DFT results

Within r2SCAN+D3(BJ), the (010) surface of In3Al2As4Sb (Imm2) (6.4 Å film) is found to have an electron affinity of 4.70 eV.